Calculations on Tm2Zn17 [R-3m] with r²SCAN, quasi-harmonic to first order yield a mean linear thermal expansion at 300 K by r2SCAN of 18.3 10⁻⁶/K, a mean Grüneisen parameter at 300 K by r2SCAN of 2.00 and a thermal pressure coefficient at 300 K by r2SCAN of 5.23 MPa/K.
Calculations on Ni5GaAs [P4/mmm] with r2SCAN yield a density of 8.73 g/cm³, an energy above competing phases of -22 meV/atom, a cohesive energy of 4.42 eV/atom and a states at Fermi level of 0.15 per eV per atom.
Calculations on bismuth niobate (BiNbO4) [C2/c] with r²SCAN, on the structure from HSE06, of the electrons alone, at long wavelengths yield a refractive index in r2SCAN of 2.475 and a birefringence in r2SCAN of 0.200.
Calculations on ScAsPo [P4/nmm] with r²SCAN+rVV10 yield a volume of 25 Å³ per atom.
With HSE06, we obtain for Ca2(CN2)F2 [C2/m] an electronic permittivity of 2.42, a lowest optical vibration at Γ of 134 cm⁻¹ and a highest vibration at Γ, with the longitudinal shift of 2215 cm⁻¹.
Calculations on NaAgF4 [I4/mcm] with HSE06 yield a theoretical least direct gap of 3.54 eV.
Calculations on Tb3ONSe2 [C2/m] with r2SCAN yield a density of 7.52 g/cm³ and an energy above competing phases of 2 meV/atom.
Calculations on ZrGaAlSi [I4/mmm] with r2SCAN yield a density of 5.42 g/cm³ and a states at Fermi level of 0.489 per eV per atom.
With r²SCAN+rVV10, we obtain for Tl2IBr [Pmma] an exfoliation energy of 23.6 meV/Å².
Calculations on LiAu3Bi2 [R-3m] with r2SCAN yield a theoretical band gap of 0.0 eV.
With G0W0 with spin-orbit coupling, we obtain for NaInH4 [Cmcm] a theoretical band gap of 6.7 eV.
Calculations on MgZn2P2 [P-3m1] with r2SCAN yield a net magnetic moment of 0.0 μB per atom.
With r2SCAN, we obtain for CaPdBr6 [R-3] a field gradient Vzz at Br of 55.25 10²¹ V/m², an asymmetry η of the gradient at Br of 0.26, a quadrupole resonance frequency of ⁷⁹Br of 208.5 MHz and a quadrupole coupling of ⁷⁹Br of 412.4 MHz.
Calculations on Y2OS2 [P21/c] with r2SCAN yield a share of the lattice thermal conductivity that is tunnelling between modes at 300 K by the Boltzmann equation in r2SCAN of 8 %, a ratio of the best direction's lattice thermal conductivity to the worst's at 300 K by the Boltzmann equation in r2SCAN of 1.36, a lattice thermal conductivity in its worst direction at 300 K by the Boltzmann equation in r2SCAN of 3.36 W/(m K), a mean width of the phonons, as a share of their frequency, at 300 K by the Boltzmann equation in r2SCAN of 1.4 %, a lattice thermal conductivity in its best direction at 300 K by the Boltzmann equation in r2SCAN of 4.57 W/(m K) and a free path beyond which half of the heat is carried at 300 K by the Boltzmann equation in r2SCAN of 36.4 nm.
With r2SCAN, we obtain for LiCaVO4 [Cmcm] (temperature: 300) a lattice thermal conductivity in its best direction at 300 K by the Boltzmann equation in r2SCAN of 5.98 W/(m K), a mean lattice thermal conductivity with one isotope of each element at 300 K by the Boltzmann equation in r2SCAN of 5.38 W/(m K), a share of the heat-carrying phonons' scattering that is by four-phonon collisions at 300 K by the Boltzmann equation in r2SCAN of 8 %, a free path beyond which half of the heat is carried at 300 K by the Boltzmann equation in r2SCAN of 20.5 nm, a lattice thermal conductivity along a at 300 K by the Boltzmann equation in r2SCAN of 5.98 W/(m K) and a lattice thermal conductivity along b at 300 K by the Boltzmann equation in r2SCAN of 4.39 W/(m K).
With r2SCAN, we obtain for KPdTlAs2 [Cmcm] an electronic permittivity of 19.87.